Computed values

Q: What does HISS give for a trivalent germanium defect (bonded to two Ge and one O) capped with Cl near the (001) Ge/Al2O3 interface (0.8 Å into the Ge from interface 1, the upper (001) face of Ge against Al2O3) (remark: one site in one model; the site was built around H, so may be tight; a lower structure may be missing; not checked against measurements)?
A: The energy gain on capture of a free Cl atom (positive if bound) without change of the charge state 0 is 3.25 eV, the Eb vs. free Cl atom (EF = EV of Ge, positive if bound) is 3.25 eV, the energy required to remove Cl as a free atom with EF at the center of the Ge bandgap is 3.09 eV and the chlorine binding energy referenced to the free atom for a Fermi level at the germanium conduction band edge (positive when bound) is 2.63 eV.

Q: What does r²SCAN give for an In dangling bond (backed by two As and one O) with added Cl near the interface of HfO2 on In-terminated InAs(001) (0.2 Å into the InAs from interface 1, the upper cation-terminated (001) face of InAs against HfO2) (remark: one site in one model; the site was built around H, so may be tight; a lower structure may be missing; the passivant also bonds to other atoms; not checked against measurements)?
A: The energy gain on capture of a free Cl atom (positive if bound) without change of the charge state 0 is 3.56 eV, the chlorine binding energy referenced to the free atom (Fermi energy at the InAs valence-band maximum, positive if favourable) is 2.84 eV, the binding energy relative to an isolated Cl atom with the Fermi level at midgap of InAs (positive = bound) is 2.84 eV and the E_bind(Cl) (isolated-atom reference, exothermic positive, EF = E_CBM of InAs) is 2.84 eV.